DFT results

Q: What does DFT-r2SCAN give for a (101)-oriented surface of δ′-NTi₂ (space group I4₁/amd) (3.7 Å thick film)?
A: The E_vac − EF is 2.88 eV.

Q: What does DFT-HSE06 give for a (112̄0)-oriented surface of beryllium mercury zinc sulfide BeHgZn₂S₄ (space group R3m) (7.5 Å thick film)?
A: The average nearest-neighbor distance is 2.232 Å, the film thickness t from the outermost nuclear positions is 6.765 Å and the closest atom–atom distance is 2.015 Å.

Task: estimate the DFT-r2SCAN result for Fe5Ga (space group C2/m).
Answer: density of states within about 0.4 eV of the Fermi energy 0.510 states/eV per atom, spin polarization ratio near the Fermi energy -27.87 % and highest spin moment of any atom 2.728 Bohr magnetons

Task: estimate the SCAN+rVV10 result for Mg2AsP7 (space group P1) (remark: doubtful: it includes the strain energy of another functional's geometry).
Answer: formation energy -0.37 eV atom⁻¹

Task: estimate the DFT-PBEsol result for the (110) surface of Sr2AuBi (space group Fm-3m) (13.9 Å film).
Answer: E_vac − EF 2.72 eV

Q: What does PET-OMAD-S (machine-learned potential) give for Ge₂MoSi₂W (space group P4/mmm)?
A: The bulk modulus B is 193 GPa.

Q: What does DFT (LDA) give for an Au atom occupying a Si lattice site (Au_{Si}) in CdI2-type S₂Si (space group P3̄m1) (1/9 substitution)?
A: The energy of substitution is 2.55 eV.

Q: What does MACE-MPA-0 (machine-learned potential) give for a (112̄0)-oriented surface of C₂GeInSc₄ (space group P6̄m2) (4.9 Å thick film)?
A: The surface energy σ is 1.35 J m⁻².